According to the study of adsorption in HSE06 (starting from r²SCAN+rVV10's structures), the (100) surface of Ba₁₂Mg₂ZrAs₈Se₄ (No. 3) has a S adsorption energy (HSE06) of -1.15 eV.
At the the study of adsorption in HSE06 (starting from r²SCAN+rVV10's structures) level, the (110) surface of TlIn₇P₈ (No. 111) shows a S adsorption energy (HSE06) of -0.04 eV.
At the the study of adsorption in HSE06 (starting from r²SCAN+rVV10's structures) level, the (100) surface of Ag₂HgSnTe₂Se₂ (No. 5) shows a S adsorption energy (HSE06) of 1.13 eV.